Computed values

With transition-state theory on rev-vdW-DF2//r²SCAN+rVV10, we obtain for the reaction N-AlCl2* + NH3 + NH3 → N-AlCl(NH2)* + NH3·HCl (co-reactant's ligand exchange; following N-H* + AlCl3 → N-AlCl2* + HCl; the grafted Al is bonded to one N and two NH2 of the surface) on AlN(10-10) surface with one NH2 bonded to each topmost Al atom and one H to each topmost N atom (A_cell = 0.93 nm²) (remark: r2SCAN+rVV10 missed its lab check on barriers; the products lie above the transition state) a log10 of the rate constant of crossing the barrier in s⁻¹ (from the adsorbed state, 100 °C) of 2.2, a log10 of the rate constant of crossing the barrier in s⁻¹ (from the adsorbed state, 200 °C) of 4.6, a log10 of the rate constant of crossing the barrier in s⁻¹ (from the adsorbed state, 300 °C) of 6.1 and a log10 of the rate constant of crossing the barrier in s⁻¹ (from the adsorbed state, 400 °C) of 7.2.